First-principles data

When a-Al2O3/a-SiO2 interface with a nearby oxygen vacancy (a-SiO2 side, 4.7 Å from interface 1, site with 2 Si nearest neighbors) is calculated with HSE06 hybrid DFT (remark: one site in one model), the total spin magnetic moment (q = +2) is 0.00 μB and the smallest Si-Si interatomic distance across the vacant site (charge state +2) is 5.67 Å. We ran HSE06 hybrid DFT on substitutional I on the P site in freestanding single-layer black phosphorus (remark: such sites, shapes and spins missed their lab check) and found that its total magnetic moment (spin only) in charge state 0 is 0.0 μB, its d(I–P) to the nearest neighbour at q = 0 is 2.46 Å, its net atomic charge of I from Bader analysis, charge state 0 is -0.13 e, its total magnetic moment (spin only) in charge state -1 is 1 μB, its d(I–P) to the nearest neighbour at q = -1 is 2.75 Å and its net atomic charge of I from Bader analysis, charge state -1 is -0.35 e. When a single helium atom on a pristine suspended graphene membrane (at the transition state for permeation) is calculated with r²SCAN+rVV10, the M_tot (spin) is 0.00 μB. We ran HSE06 hybrid DFT on free-standing 2H-phase MoSe2 monolayer with one Se atom replaced by NH (remark: such sites, shapes and spins missed their lab check) and found that its total magnetic moment (spin only) in charge state 0 is 0.0 μB. We ran HSE06 hybrid DFT on interstitial H near the interface of SiO2 on Si(001) (7.1 Å into the Si from interface 1, bonded to 2 Si at charge +1, bonded to 1 Si at charge -1) (remark: one site in one model; its depth differs with its charge) and found that its total spin magnetic moment (q = -1) is 0.00 μB, its nearest-neighbour distance of the H atom (H–Si), q = -1 is 1.692 Å and its IAO charge of the H atom, charge state -1 is -0.24 e. We ran HSE06 hybrid DFT on a-HfO2/a-In3GaZn2O8 interface with a nearby oxygen vacancy (0.5 Å deep in the a-In3GaZn2O8 layer measured from interface 1, bonded to 1 Ga, 1 Hf and 1 Zn) (remark: one site in one model) and found that its total spin magnetic moment (q = +2) is 0.00 μB and its shortest Ga–Hf separation across the vacancy, charge state +2 is 3.36 Å. We ran HSE06 hybrid DFT on near-interface Si dangling bond (back bonds: 2 Si, 1 O) in a ZrO2/SiO2/Si(001) stack (0.6 Å inside the Si from interface 1, where its top (001) surface meets SiO2) (remark: one site in one model) and found that its total spin magnetic moment (q = -1) is 0.00 μB, its nearest-neighbour distance of the Si atom (Si–O), q = -1 is 1.739 Å and its IAO charge of the Si atom, charge state -1 is 0.17 e. When H_i point defect near the interface of a-HfO2 on a-SiO2 (host a-SiO2, depth from interface 2: 0.7 Å, bonded neighbors: 1 O at q = +1, 1 Hf at q = -1) is calculated with HSE06 hybrid DFT (remark: one site in one model; the H stays a proton, with its electrons on the stack's own atoms), the total spin magnetic moment (q = 0) is 1 μB, the nearest-neighbour distance of the H atom (H–O), q = 0 is 0.972 Å, the IAO charge of the H atom, charge state 0 is 0.42 e and the largest local magnetic moment by Hirshfeld analysis, on Hf, charge state 0 is 0.39 μB. When free-standing 2H-phase WS2 monolayer with one S atom replaced by NH is calculated with HSE06 hybrid DFT (remark: such sites, shapes and spins missed their lab check), the total magnetic moment (spin only) in charge state 0 is 0.0 μB. When Na on W's site in free-standing monolayer 2H-WSe2 is calculated with HSE06 hybrid DFT (remark: the spin is unsure; such sites, shapes and spins missed their lab check), the total magnetic moment (spin only) in charge state -1 is 2 μB and the total magnetic moment (spin only) in charge state -2 is 1 μB. When a-HfO2/a-InGa3Zn2O8 interface with a nearby oxygen vacancy (0.7 Å deep in the a-InGa3Zn2O8 layer measured from interface 2, bonded to 1 Ga, 1 Hf and 1 Zn) is calculated with HSE06 hybrid DFT (remark: one site in one model), the total spin magnetic moment (q = +2) is 0.00 μB and the shortest Zn–Hf separation across the vacancy, charge state +2 is 3.27 Å. When a threefold-coordinated O with a dangling bond (bonded to three Hf) near the a-HfO2/monolayer-WS2 interface (z = 1.5 Å into amorphous HfO2, with z = 0 at interface 2) is calculated with HSE06+D3(BJ) (remark: one site in one model), the total spin magnetic moment (q = 0) is 1 μB, the nearest-neighbour distance of the O atom (O–Hf), q = 0 is 2.245 Å, the IAO charge of the O atom, charge state 0 is -0.62 e and the largest local magnetic moment by Hirshfeld analysis, on O, charge state 0 is 0.58 μB. When a vacant Si site near the boundary between HfO2 and a Si(001) substrate (in Si, 3.1 Å from interface 1 (upper Si(001) face in contact with HfO2), site coordinated by 4 Si) is calculated with HSE06 hybrid DFT (remark: one site in one model), the total spin magnetic moment (q = -2) is 0.00 μB and the smallest Si-Si interatomic distance across the vacant site (charge state -2) is 2.65 Å. We ran HSE06 hybrid DFT on H_i point defect near the interface of a-ZrO2 on a-Al2O3 (host a-ZrO2, depth from interface 2: 5.8 Å, bonded neighbors: 1 O at q = +1, 2 Zr at q = -1) (remark: one site in one model) and found that its total spin magnetic moment (q = -1) is 0.00 μB, its nearest-neighbour distance of the H atom (H–Zr), q = -1 is 2.007 Å and its IAO charge of the H atom, charge state -1 is -0.26 e. When Be-for-Sn substitution in a freestanding 1T-phase SnS2 monolayer is calculated with HSE06 hybrid DFT (remark: such sites, shapes and spins missed their lab check), the total magnetic moment (spin only) in charge state +2 is 0.0 μB, the d(Be–S) to the nearest neighbour at q = +2 is 2.08 Å, the net atomic charge of Be from Bader analysis, charge state +2 is 1.65 e, the total magnetic moment (spin only) in charge state +1 is 1 μB, the d(Be–S) to the nearest neighbour at q = +1 is 2.06 Å and the net atomic charge of Be from Bader analysis, charge state +1 is 1.65 e. When a Ge dangling bond (backed by two Ge and one Si) near the interface of SiO2 on relaxed Si0.25Ge0.75(001) (0.5 Å into the Si0.25Ge0.75 from interface 2) is calculated with HSE06 hybrid DFT (remark: one site in one model), the total spin magnetic moment (q = -1) is 0.00 μB, the nearest-neighbour distance of the Ge atom (Ge–Si), q = -1 is 2.504 Å and the IAO charge of the Ge atom, charge state -1 is -0.24 e. When H_i near the interfaces of the HfO2/SiO2/Si(001) stack (interface 1: SiO2/top Si(001) face, depth into amorphous SiO2: 0.2 Å, bonded neighbors: 2 Si (charge +1), 1 Si (charge -1)) is calculated with HSE06 hybrid DFT (remark: one site in one model; its depth differs with its charge), the total spin magnetic moment (q = +1) is 0.00 μB, the nearest-neighbour distance of the H atom (H–Si), q = +1 is 1.623 Å and the IAO charge of the H atom, charge state +1 is -0.16 e. We ran HSE06 hybrid DFT on an As dangling bond (backed by one Al, one Ga and one In) with added F near the interface of Al2O3 on As-terminated In0.5Ga0.5As(001) (top interface Al2O3/In0.5Ga0.5As(001) with As termination, no. 1, 1.1 Å on the In0.5Ga0.5As side) (remark: one site in one model; the passivant doesn't stay bonded at the defect; the defect moves or rebonds away from this site) and found that its total spin magnetic moment (q = -2) is 0.00 μB, its nearest-neighbour distance of the F atom (F–Al), q = -2 is 1.697 Å and its IAO charge of the F atom, charge state -2 is -0.58 e. When an O vacancy near the interface of a SiO2 layer on top of Si3N4 (a-SiO2 side, 1.4 Å from interface 2, site with 2 Si nearest neighbors) is calculated with HSE06 hybrid DFT (remark: one site in one model), the total spin magnetic moment (q = +2) is 0.00 μB and the smallest Si-Si interatomic distance across the vacant site (charge state +2) is 4.03 Å. We ran HSE06 hybrid DFT on H_i point defect near the interface of a-Al2O3 on a-InGaZn4O7 (host a-Al2O3, depth from interface 1: 0.8 Å, bonded neighbors: 1 O at q = +1, 1 Ga at q = -1) (remark: one site in one model) and found that its total spin magnetic moment (q = -1) is 0.00 μB, its nearest-neighbour distance of the H atom (H–Ga), q = -1 is 1.539 Å and its IAO charge of the H atom, charge state -1 is -0.18 e. We ran r2SCAN meta-GGA on an extra La atom in amorphous SiOₓ with x = 1.5 (charge +3, mean over cells' lowest sites) (remark: the glass is a bond-switching model) and found that its total spin moment of the cell is 0 μB. When the intralayer interstitial N_i in unsupported monolayer WSi2N4 is calculated with HSE06 hybrid DFT (remark: the same atoms are lower as another defect; such sites, shapes and spins missed their lab check), the total magnetic moment (spin only) in charge state +1 is 0.0 μB, the total magnetic moment (spin only) in charge state 0 is 1 μB, the total magnetic moment (spin only) in charge state -1 is 0.0 μB and the total magnetic moment (spin only) in charge state -2 is 1 μB. When interstitial Cr inside the layer in free-standing monolayer 2H-MoTe2 is calculated with HSE06 hybrid DFT (remark: may be a broken-symmetry spin state; such sites, shapes and spins missed their lab check), the total magnetic moment (spin only) in charge state +1 is 1 μB and the total magnetic moment (spin only) in charge state -2 is 2 μB. When a single Cl atom on freestanding graphene with one N-substituted nanopore (six-carbon ring removed, all 6 rim C atoms replaced) (at the transition state for permeation) is calculated with HSE06-D3(BJ) on r²SCAN+rVV10 geometries, the M_tot (spin) is 1 μB.